p(2×2) buckled-dimer reconstruction of clean Si(100), gain peak (mostly the symmetric N-C stretch of CH3 bonded to N) in the infrared difference spectrum (after less before, reacting groups only, field normal to the surface, 20 cm-1 line width) of the step SiMe3(NMe2) → SiMe3* + NMe2*, 1.2 nm² cell | r2SCAN+rVV10 (remark: not checked against measurements; this method's intensities are noisy on Si and Ge, and weak ones by twofold or more; the product may have lower forms) | IR intensity gain per cell, expressed as a single line of equal peak height: 22 km/mol